{"formula": "Si adatom on Si-terminated fluorite CoSi2(111)", "case": "bulk-terminated, minimum-surface-energy termination", "xc": "GGA-PBEsol", "remark": "the same calculation in r2SCAN missed its lab check on pure metals' adatoms; its lowest form is Si on Co's site plus Co adatom; this ideal face wouldn't be stable in equilibrium", "migration energy barrier [eV]": 0.93, "migration barrier counted from the lowest metastable state on its path [eV]": 0.83}
{"formula": "ZnEt2 adsorbed on fluorinated anatase TiO2(101), with 5.2 terminal F and 5.2 bridging F per nm²", "case": "intact molecule, surface coverage 0.86 nm^-2", "xc": "r2SCAN+rVV10", "remark": "the gap nearly closes, so it's sensitive to the cell and method", "closest bonding distance of adsorbate Zn to surface F [Å]": 2.08, "largest adsorption-induced change in Zn-C bond length [Å]": 0.113, "maximum adsorption-induced C–C bond length change [Å]": -0.030}
{"formula": "amorphous In-Ga-Zn oxide (In:Ga:Zn = 3:2:1)", "case": "In atom (neighbours O at 2.14, 2.14, 2.19, 2.19, 2.25 and 2.29 Å; nearest metal Ga at 3.20 Å; 4.66 Å from the defect) at an O vacancy (charge +1; the missing O was bonded to 1 In and 2 Ga; nearest metals Ga at 1.8 Å, Ga at 2.1 Å, In at 2.6 Å, Ga at 3.3 Å and Zn at 3.6 Å)", "xc": "LAK on r2SCAN geometries", "remark": "not checked against measurements; a learned potential made the glass; it may ionize in a larger cell; the isotropic part lacks core polarization; this form is never the stable one in HSE06", "isotropic hyperfine constant A_iso of ¹¹⁵In [MHz]": 102, "A_min(¹¹⁵In) (hyperfine principal value of smallest magnitude) [MHz]": 100, "intermediate-magnitude principal value of the ¹¹⁵In hyperfine tensor [MHz]": 101, "principal value of A(¹¹⁵In) with the largest magnitude [MHz]": 106}
{"formula": "gas-phase dissociative electron attachment e⁻ + SiH2(iBu) → SiH(iBu)⁻ + H", "xc": "CCSD(T)//ωB97X-D3(BJ)", "remark": "not checked against measurements", "reaction threshold energy from thermochemistry at 0 K [eV]": 2.04}